HSE06 on r2SCAN geometries predicts that a Zn atom (bonded to 4 O; 3.24 Å from the defect) at interstitial H (charge -1; as a hydroxyl; nearest metals Zn at 2.5 Å, Ga at 2.6 Å, Zn at 2.6 Å, Ga at 2.8 Å and In at 2.8 Å) in amorphous InGaZnO$_{4}$ quenched at 270 K/ps (remark: such values missed their lab check; a learned potential made the glass; it may ionize in a larger cell; metals trap two of the electrons, and in HSE06 such forms are almost never as stable as charge +1) has a quadrupole coupling C_Q of ⁶⁷Zn of -30.1 MHz.
HSE06 predicts that free-standing 2H-WSe$_{2}$ monolayer with an adsorbed Sb atom has a most stable charge with Fermi level in mid gap of 0.00 e, a highest stable charge of 1 e and a lowest stable charge of 0.00 e.
rev-vdW-DF2//r2SCAN+rVV10 gives the etch step *NbOF2 + *F → NbOF3(g) (the Nb is an adatom, and takes F from the terrace) on Nb(110) with 0.8 F per nm² on its terrace (1.23 nm² cell) (remark: not checked against measurements; its electronic state is in doubt; the saddle may be that of another motion) an activation barrier of 0.50 eV, a reverse barrier (from the adsorbed products) of 0.03 eV and an overall barrier (largest rise from any state to a later one, desorption included) of 3.21 eV.
r2SCAN + Boltzmann transport gives Si-terminated fluorite NiSi2(111) roughened by 0.5 monolayer of its own atoms on random lattice sites (mean of 2 samples, cut with its top layer 0.78 Å above the next (Ni) layer, 151 Å² surface cell) (remark: this method missed its lab check on pure metals) a diffuseness 1 - p of electron scattering (share of drift momentum lost, 0 if specular) of 0.712 and an added resistivity times thickness per surface of a thick film of 21.59 μΩ cm nm.
r2SCAN-D4//ωB97X-D3(BJ) gives the dissociative attachment process e + In(SiCl$_{3}$)Cl$_{2}$ → Cl + In(SiCl$_{3}$)Cl⁻ in the gas phase (remark: not checked against measurements) a thermochemical threshold energy at 0 K of 0.64 eV.
r2SCAN predicts that S at the coincidence interface of Cu(111) with Ru(0001) (one solute atom per 0.72 nm², matched at 13:12 surface cells, rotated by 16.1°, Ru strained by -2.7% and -2.7%) (remark: not checked against measurements; an idealized interface, with no sites tried inside the Ru; the conductor would break within itself first) has a free-surface segregation energy from a substitutional site in bulk Cu (negative if bound) (solute on the Ru fracture surface) of -3.32 eV.
HSE06 on r2SCAN geometries predicts that an O atom (bonded to 3 In; 3.86 Å from the defect) at interstitial H (charge +1; as a hydroxyl; nearest metals In at 2.7 Å, In at 2.7 Å, In at 2.8 Å, In at 3.2 Å and Ga at 3.4 Å) in amorphous indium gallium zinc oxide with an atomic ratio of In:Ga:Zn = 2:1:1 (remark: such values missed their lab check; a learned potential made the glass) has a quadrupole coupling C_Q of ¹⁷O of 4.38 MHz.
r2SCAN gives diffusion of interstitial Zn in Ti$_{5}$Si$_{3}$ (space group P6$_{3}$/mcm) (remark: not checked against measurements) a migration barrier (along [001]) of 0.99 eV, a upper bound on the migration barrier (in all three dimensions) of 3.85 eV and a solution energy at the highest saddle (against bulk Zn) of 2.29 eV.
ωB97M-V without VV10//ωB97X-D3(BJ) predicts that gaseous TeCl(NMe2) (name: chloro(dimethylamido)tellurium) (remark: not checked against measurements) has a mean static electronic polarizability of 13.3 Å³.
r2SCAN on HSE06 geometries predicts that Mg on Ga's site in beta-Ga2O3 (space group C2/m) (charge +1, spin 1, on the Ga site with 6 O at a mean 2.00 Å, about C1 symmetry, nucleus: Ga with 4 O at 1.81 to 1.90 Å, 3.34 Å from the atom with the most spin) (remark: the sign means little, as η is near 1) has a quadrupole coupling eQVzz/h of ⁶⁹Ga of -26.3 MHz.
r2SCAN+rVV10 on rev-vdW-DF2 geometries predicts that an ordered monolayer of the thiol C12H23F3S (R-SH → RS* + H*, R = 12,12,12-trifluorododecyl, H* on a surface anion) on adsorbate-free monoclinic WO$_{3}$(001) surface (remark: not checked against measurements; a small difference, which magnifies errors; at one density or more, protons moved, so the layer isn't quite the equation's product) has a reaction energy per added molecule (on going from 1.84 to 3.69 per nm², negative if favourable) of -1.9 eV.
r2SCAN + transition-state theory with r2SCAN vibrations gives the Si adatom on Ni-terminated δ-Ni2Si(100) (ideal cut, lowest-energy termination) (remark: this method missed its lab check on pure metals' adatoms) a log10 of the defect's own diffusion coefficient in cm²/s at 300 °C (along [010]) of -10.4, a log10 of the surface mass-transport diffusivity δD in cm³/s at 100 °C (along [010], stoichiometric crystal) of -30.1, a log10 of the surface mass-transport diffusivity δD in cm³/s at 300 °C (along [010], stoichiometric crystal) of -23.2 and a log10 of the surface mass-transport diffusivity δD in cm³/s at 400 °C (along [010], stoichiometric crystal) of -21.3.
transition-state theory on r2SCAN+rVV10 gives the reaction Si-H* + Hf(MeCp)2Me(OMe) → Si-Hf(MeCp)2Me* + MeOH (Hf(MeCp)2Me(OMe) = methoxo(methyl)bis(methylcyclopentadienyl)hafnium) on H-terminated Si(100)-(2×1), one H per surface dimer atom (1.18 nm² cell, gas at 10 Pa) (remark: this method missed its lab check on sticking probabilities; a lower path may exist; the saddle may be that of another motion; with estimated vibrations) a log10 of the prefactor of the reaction from the adsorbed state in s⁻¹ (250 °C) of 11.6 and a log10 of the rate constant of the reaction from the adsorbed state in s⁻¹ (250 °C) of -2.8.
scalar-relativistic Hartree-Fock gives a neutral Sr atom interacting with a neutral Pt atom in vacuum (lowest electronic state found, head-on collision, by centre-of-mass energy) (remark: not checked against measurements; lacks spin-orbit coupling, which matters here) a distance of closest approach (at 1 eV) of 2.080 Å, a distance of closest approach (at 3 eV) of 1.924 Å, a distance of closest approach (at 10 eV) of 1.687 Å, a distance of closest approach (at 30 eV) of 1.455 Å and a distance of closest approach (at 100 eV) of 1.190 Å.
HSE06 predicts that a nearest-neighbor N$_{O}$–Ge$_{Si}$ pair in low quartz (SiO$_{2}$) (charge 0, spin 1/2, about C1 symmetry, nucleus: O with 2 Si at 1.61 Å, 2.67 Å from the atom with the most spin) has a net p spin on the atom (in its PAW sphere) of 0.031 electrons.
ωB97M-V/SMD//B3LYP-D4 with no outer waters predicts that the aqueous equilibrium [Ag(H2O)5]⁺ + NO3⁻ ⇌ [Ag(NO3)(H2O)3] + 2 H2O (ligand, in any protonation state: nitrate) (remark: this method missed its lab check; the method's mean absolute error on like measurements is 8.1 log units; a structure keeps a stray imaginary mode) has a log10 of the binding constant at 25 °C of 1.4 and a standard Gibbs energy of reaction at 25 °C of -8.1 kJ/mol.